r²SCAN+rVV10 gives La/Mo co-substituted Pca2₁ HfO2 (La on 6.25% of cation sites, Mo on 3.12% of cation sites) (cell and ions relaxed to zero stress, single Hf29La2MoO64 SQS cell) (remark: not checked against measurements) an average ion-clamped dielectric constant ε∞ of 4.86.
LDA gives t-phase HfO2 (P42/nmc) with 6.25% Al (cation-site basis) and 1.56% compensating O vacancies (O-site basis) (film constrained in plane to the (111) net of the polar phase, biaxially strained by -2%, own lowest-energy orientation, alloy modeled by one Hf30Al2O63 SQS) (remark: not checked against measurements; the tetragonal cell is distorted, and is tetragonal only on average) an average ion-clamped dielectric constant ε∞ of 5.02.
LDA predicts that Y-doped tetragonal ZrO2 (P42/nmc, 6.25% cation substitution, 1.56% of O sites vacant for charge compensation) with dopants sequentially filling adjacent cation planes perpendicular to the b axis of the polar phase (supercell of Zr30Y2O63, σij = 0 for all components) has an average ion-clamped dielectric constant ε∞ of 5.51.
r²SCAN+rVV10 gives polar o-Hf0.5Zr0.5O2 co-doped with cation-site Al (12.5%) and anion-site F (6.25%) (cell and ions relaxed to zero stress, single Hf14Zr14Al4O60F4 SQS cell) (remark: not checked against measurements; a more distorted form of the stress-free polar phase is lower) an average ion-clamped dielectric constant ε∞ of 4.57.
HSE06 predicts that Pca2₁ Hf0.5Zr0.5O2 with 9.38% Ni on cation sites, compensated by vacancies on 4.69% of O sites (cell and ions relaxed to zero stress, single Zr15Hf14Ni3O61 SQS cell) (remark: not checked against measurements) has an average ion-clamped dielectric constant ε∞ of 4.47.
r2SCAN gives polar orthorhombic (Pca21) ZrO2 with Sc on 6.25% of the cation sites and V on 6.25% of the cation sites (stress-free, one quasi-random Zr28Sc2V2O64 cell) (remark: not checked against measurements) an average ion-clamped dielectric constant ε∞ of 5.16.
HSE06 predicts that polar o-HfO2 co-doped with cation-site Gd (6.25%) and anion-site F (3.12%) (cell and ions relaxed to zero stress, single Hf30Gd2O62F2 SQS cell) (remark: not checked against measurements) has an average ion-clamped dielectric constant ε∞ of 4.33.
LDA gives t-phase Hf0.75Zr0.25O2 (P42/nmc) with 3.12% Sr (cation-site basis) and 1.56% compensating O vacancies (O-site basis) (cell and ions relaxed to zero stress, single Hf23Zr8SrO63 SQS cell) (remark: not checked against measurements; the tetragonal cell is distorted, and is tetragonal only on average) an average ion-clamped dielectric constant ε∞ of 5.23.
HSE06 gives the P21/c monoclinic phase of HfO2 with Fe dopants at 6.25% of cation sites and charge-neutralizing O vacancies at 1.56% of sites (cell and ions relaxed to zero stress, single Hf30Fe2O63 SQS cell) (remark: not checked against measurements) an average ion-clamped dielectric constant ε∞ of 4.30.
r²SCAN+rVV10 gives tetragonal (P42/nmc) ZrO2 with Co on 6.25% of the cation sites and compensating vacancies on 3.12% of the O sites (stress-free, one quasi-random Zr30Co2O62 cell) (remark: not checked against measurements) an average ion-clamped dielectric constant ε∞ of 5.06.
PBEsol gives polar o-HfO2 (Pca2_1) with a cation sublattice that is 12.5% Ta and 3.12% vacant, the vacancies compensating the Ta (cell and ions relaxed to zero stress, single Hf27Ta4O64 SQS cell) (remark: not checked against measurements) an average ion-clamped dielectric constant ε∞ of 5.26.
HSE06 predicts that Pca2₁ ZrO2 with 6.25% Mn on cation sites, compensated by vacancies on 3.12% of O sites (cell and ions relaxed to zero stress, single Zr30Mn2O62 SQS cell) (remark: not checked against measurements) has an average ion-clamped dielectric constant ε∞ of 4.60.
r2SCAN predicts that Zr-doped o-HfO2 (Pca2₁) at 50% of the cation sites, with the dopants layered in successive adjacent cation planes perpendicular to b (supercell of Hf16Zr16O64, σij = 0 for all components) (remark: not checked against measurements) has an average ion-clamped dielectric constant ε∞ of 4.88.
LDA predicts that P42/nmc-phase ZrO2 with 3.12% La and 3.12% Y cation substitution, compensated by vacancies on 1.56% of the O sites (cell and ions relaxed to zero stress, single Zr30LaYO63 SQS cell) (remark: not checked against measurements) has an average ion-clamped dielectric constant ε∞ of 5.52.
LDA predicts that HfO2 (T phase, P42/nmc symmetry) (epitaxially strained to the (101) plane of the polar phase at 0% biaxial strain, in its own lowest-energy orientation) (remark: not checked against measurements) has an average ion-clamped dielectric constant ε∞ of 5.22.
HSE06 gives P21/c-phase ZrO2 with 6.25% of cation sites Y, 3.12% of cation sites Si and 1.56% of O sites vacant to compensate charge (cell and ions relaxed to zero stress, single Zr29Y2SiO63 SQS cell) (remark: not checked against measurements) an average ion-clamped dielectric constant ε∞ of 4.37.
r2SCAN gives P21/c-phase HfO2 with 12.5% of cation sites Al, 6.25% of cation sites Ce and 3.12% of O sites vacant to compensate charge (cell and ions relaxed to zero stress, single Hf26Al4Ce2O62 SQS cell) (remark: not checked against measurements) an average ion-clamped dielectric constant ε∞ of 4.53.
LDA gives polar orthorhombic (Pca21) ZrO2 with N on 3.12% of the anion sites and F on 3.12% of the anion sites (stress-free, Zr32O60N2F2 cell) (remark: not checked against measurements) an average ion-clamped dielectric constant ε∞ of 5.53.
LDA predicts that t-phase Hf0.5Zr0.5O2 (P42/nmc) with 3.12% Ba (cation-site basis) and 1.56% compensating O vacancies (O-site basis) (film constrained in plane to the (001) net of the polar phase, biaxially strained by +2%, own lowest-energy orientation, alloy modeled by one Zr16Hf15BaO63 SQS) (remark: not checked against measurements; the tetragonal cell is distorted, and is tetragonal only on average) has an average ion-clamped dielectric constant ε∞ of 5.25.
r2SCAN predicts that Lu/Nb co-substituted Pca2₁ HfO2 (Lu on 12.5% of cation sites, Nb on 12.5% of cation sites) (cell and ions relaxed to zero stress, single Hf24Lu4Nb4O64 SQS cell) (remark: not checked against measurements) has an average ion-clamped dielectric constant ε∞ of 4.88.
r2SCAN predicts that t-phase ZrO2 (P42/nmc) with 6.25% Fe (cation-site basis) and 1.56% compensating O vacancies (O-site basis) (cell and ions relaxed to zero stress, single Zr30Fe2O63 SQS cell) (remark: not checked against measurements; the cell is held, and may deform if free) has an average ion-clamped dielectric constant ε∞ of 5.12.
HSE06 predicts that orthorhombic Pca2_1 Hf0.5Zr0.5O2 with Al and Ce on 12.5% and 6.25% of the cation sites and compensating V_O on 3.12% of the O sites (cell and ions relaxed to zero stress, single Hf13Zr13Al4Ce2O62 SQS cell) (remark: not checked against measurements; the polar phase is strongly distorted) has an average ion-clamped dielectric constant ε∞ of 4.43.
r²SCAN+rVV10 predicts that polar o-ZrO2 (Pca2_1) with a cation sublattice that is 12.5% Nb and 3.12% vacant, the vacancies compensating the Nb (cell and ions relaxed to zero stress, single Zr27Nb4O64 SQS cell) (remark: not checked against measurements) has an average ion-clamped dielectric constant ε∞ of 5.18.
PBEsol predicts that tetragonal (P42/nmc) Hf0.5Zr0.5O2 with La on 6.25% of the cation sites and compensating vacancies on 1.56% of the O sites (clamped to the polar phase's (111) plane at +3% biaxial strain, in its own lowest orientation, one quasi-random Hf15Zr15La2O63 cell) (remark: not checked against measurements; the tetragonal cell is distorted, and is tetragonal only on average) has an average ion-clamped dielectric constant ε∞ of 5.27.